Calculated properties

Crystal	Space group	System	Method	Remark	Result	measured
PdAg2Zn2	R-3m	-	DFT (r2SCAN)	-	calculated density 9.817 g/cm3; mean NN distance 2.649 Å; cell length a 4.341 Å; unit cell dimension c 14.09 Å; mean distance between the silver site and the 14 closest atoms 2.907 Å	-
TaIrCo2	Amm2	-	DFT (r2SCAN)	-	calculated density 15.74 g/cm3; mean NN distance 2.556 Å; cell length a 4.232 Å; lattice parameter b 5.343 Å; unit cell dimension c 9.165 Å; mean distance between the tantalum site and the 12 closest atoms 2.654 Å	-
WSn2Se6	P-6m2	-	r2SCAN+rVV10	-	calculated density 6.606 g/cm3; mean NN distance 2.672 Å; cell length a 3.604 Å; unit cell dimension c 20.01 Å; mean distance between the tin site and the 6 closest atoms 2.705 Å	-
Co2Cu4AgTi	Pmm2	-	DFT (PBEsol)	-	calculated density 8.945 g/cm3; mean NN distance 2.489 Å; cell length a 2.762 Å; lattice parameter b 3.349 Å; unit cell dimension c 10.59 Å; mean distance between the titanium site and the 12 closest atoms 2.578 Å	-
AgNCO	Pm	Pm order with 0% unlike pairs	r2SCAN+D3(BJ)	-	calculated density 4.529 g/cm3; mean NN distance 1.486 Å	-
rock-salt RbCl	Fm-3m	-	DFT (PBEsol)	-	calculated density 2.867 g/cm3; mean NN distance 3.272 Å; cell length a 6.543 Å; mean distance between the rubidium site and the 6 closest atoms 3.272 Å	density 2.797 g/cm³ (cubic, single crystal, 300 K), a = 6.58 Å (rock-salt, 298 K)
MgCoAgIn	P-42m	-	DFT (r2SCAN)	-	calculated density 7.515 g/cm3; mean NN distance 2.762 Å; cell length a 6.475 Å; unit cell dimension c 6.449 Å; mean distance between the cobalt site and the 12 closest atoms 2.927 Å	-
MgLa2O4	Cmce	-	hybrid DFT (HSE06)	-	calculated density 6.355 g/cm3; mean NN distance 2.149 Å; cell length a 5.502 Å; lattice parameter b 12.40 Å; unit cell dimension c 5.610 Å; mean distance between the lanthanum site and the 4 closest atoms 2.451 Å	-
ScMnAu2	P4/mmm	-	DFT (PBEsol)	not the ground state	calculated density 11.95 g/cm3; mean NN distance 2.823 Å; cell length a 4.416 Å; unit cell dimension c 3.519 Å; mean distance between the gold site and the 12 closest atoms 2.923 Å	-
Ta2Ru5	R-3m	-	DFT (r2SCAN)	-	calculated density 13.86 g/cm3; mean NN distance 2.689 Å; cell length a 2.760 Å; unit cell dimension c 47.24 Å; mean distance between the tantalum site and the 12 closest atoms 2.794 Å	-
Re3Ir	Pm-3m	(001) in-plane biaxial strain of -1%	DFT (r2SCAN)	-	calculated density 21.64 g/cm3; mean NN distance 2.712 Å; shortest Re–neighbor distance in the first coordination shell 2.712 Å; longest center-to-vertex distance in the Re coordination polyhedron 2.741 Å; strain component in the direction normal to (001) 1.076 %	-
Tl2SbBi	R3m	-	DFT (r2SCAN)	-	calculated density 7.803 g/cm3; mean NN distance 2.923 Å	-
RbReF6	Fm-3m	-	DFT (PBEsol)	-	calculated density 3.141 g/cm3; mean NN distance 2.012 Å; cell length a 9.343 Å; mean distance between the rubidium site and the 6 closest atoms 2.767 Å	-
SnSi4C5	R3m	-	DFT (r2SCAN)	-	calculated density 4.236 g/cm3; mean NN distance 1.900 Å; cell length a 3.175 Å; unit cell dimension c 39.22 Å; mean distance between the tin site and the 4 closest atoms 2.088 Å	-
W2GaC	P63/mmc	-	DFT (r2SCAN)	-	calculated density 14.04 g/cm3; mean NN distance 2.277 Å; cell length a 3.064 Å; unit cell dimension c 13.07 Å; mean distance between the tungsten site and the 3 closest atoms 2.122 Å	-
WMo3S4Se2Te2	P3m1	ordered, space group P3m1, 8% unlike pairs	r2SCAN+D3(BJ)	-	calculated density 6.943 g/cm3; mean NN distance 2.501 Å; cell length a 3.284 Å; unit cell dimension c 51.88 Å	-
SrMgZn2Ga2	P-3m1	-	DFT (r2SCAN)	-	calculated density 5.127 g/cm3; mean NN distance 2.721 Å; cell length a 4.365 Å; unit cell dimension c 7.500 Å; mean distance between the zinc site and the 7 closest atoms 2.752 Å	-
MnAl12	Im-3	-1.5% biaxial strain in the (001) plane	DFT (r2SCAN)	-	calculated density 3.166 g/cm3; mean NN distance 2.623 Å; shortest Mn–neighbor distance in the first coordination shell 2.615 Å; longest center-to-vertex distance in the Mn coordination polyhedron 2.639 Å; strain component in the direction normal to (001) 0.793 %	-
AgInSTe	R3m	-	DFT (r2SCAN)	-	calculated density 5.389 g/cm3; mean NN distance 2.631 Å; cell length a 4.373 Å; unit cell dimension c 21.34 Å; mean distance between the silver site and the 4 closest atoms 2.668 Å	-
YNiIn	Pnma	-	DFT (r2SCAN)	-	calculated density 7.204 g/cm3; mean NN distance 2.722 Å; cell length a 6.893 Å; lattice parameter b 4.394 Å; unit cell dimension c 7.988 Å; minimum nearest-neighbour distance for Ni 2.656 Å	-
BaWAs3	C2/m	-	DFT (r2SCAN)	-	calculated density 6.246 g/cm3; mean NN distance 2.603 Å; cell length a 17.09 Å; lattice parameter b 4.596 Å; unit cell dimension c 7.473 Å; lattice parameter β (conventional cell) 98.42 deg	-
Pt2NiCoAl6	P3m1	-	DFT (r2SCAN)	-	calculated density 7.539 g/cm3; mean NN distance 2.434 Å; cell length a 4.095 Å; unit cell dimension c 10.16 Å; mean distance between the cobalt site and the 11 closest atoms 2.550 Å	-
Ru3CuAl6	P3m1	-	DFT (r2SCAN)	-	calculated density 5.750 g/cm3; mean NN distance 2.490 Å; cell length a 4.177 Å; unit cell dimension c 10.10 Å; mean distance between the ruthenium site and the 11 closest atoms 2.637 Å	-
Cd3Hg2SSe4	R3m	-	DFT (r2SCAN)	-	calculated density 6.330 g/cm3; mean NN distance 2.632 Å; cell length a 4.320 Å; unit cell dimension c 52.90 Å; mean distance between the mercury site and the 4 closest atoms 2.667 Å	-